First-principles data

According to r2SCAN+rVV10, the neutral S vacancy (VS) in TlInS2-III (S-rich) has an energy of formation of 2.21 eV.